Computed values

monoclinic zirconium niobium tungsten carbide ZrNb2WC4 (#12) | SevenNet-l3i5 (machine-learned potential) | bulk modulus 265 GPa